formula & space group & case & theory & unit cell dimension a [Å] & c lattice constant [Å] & mass per unit volume [g/cm³] & ⟨d$_{NN}$⟩ [Å] & minimum first-shell distance around Se [Å] & first-shell Se bond distance (max.) [Å] \\
\hline
MgZnSSe & R3m & +3% biaxial strain in the (10-10) plane & r2SCAN & 3.957 & 40.56 & 3.543 & 2.440 & 2.465 & 2.638 \\